crystal, space group, case, theory, remark, density of states within about 0.4 eV of the Fermi energy [states/eV per atom]
C2NbTa, #166, "substitutional vanadium on the Nb site, substitution level 1/7", PBEsol, -, 0.350
C2Hf2N3Ti3, #160, "substitutional W on the Hf site (site 1 of 2), substitution level 1/8", PBEsol, -, 0.325
Cr2MoSi, Ama2, -, PBEsol, -, 0.688
Hf2Si, I4/mcm, -, LDA, -, 0.455
MnP-type nickel monosilicide, -, -, r2SCAN, -, 0.275
CHfN4Zr4, #160, "substitutional P on the N site (site 4 of 4), 8.33% P-doped", WC, -, 0.296
Sn2Si3Ge5, Cm, -, PBE, -, 0.087
Si2CGe, P3m1, "neutral Si vacancy (next to 4 Ge), 32-atom cell", PBE, doubtful, 0.160